Formula; Case; Method; Remark; Result
substitutional carbon defect (C_Si) near the SiO2-on-SiC interface (4H polytype, (11-20) plane); 0.6 Å into the amorphous SiO2 from interface 2, at a site bonded to 1 C + 3 O; r²SCAN; "one site in one model; involves a charge that breaks a bond of the interface's own; the same calculation in HSE06 missed its lab check"; transition level above valence band of 4H-SiC (0/-1) 1.79 eV
a Si vacancy near the interface of Al2O3 on 4H-SiC(0001); 0.8 Å into the 4H-SiC from interface 1, the Si face, (0001), of 4H-SiC against Al2O3, at a site bonded to 3 C + 1 O; HISS; "one site in one model; a metastable level in HSE06; the defect moves or rebonds away from this site; the same calculation in HSE06 missed its lab check"; transition level above valence band of 4H-SiC (+2/+1) 2.21 eV